DFT-PBE run on rhombohedral Sb(0001) surface (R-3m), 3.7 Å film finished: ionisation energy = 5.07 eV
DFT-PBE run on Cu3Au-type MnZn3(111) surface, 4.4 Å film (remark: not the ground state) finished: ⟨dNN⟩ = 2.598 Å, slab thickness d between the centres of the outermost atoms = 2.629 Å, shortest nearest-neighbor distance = 2.596 Å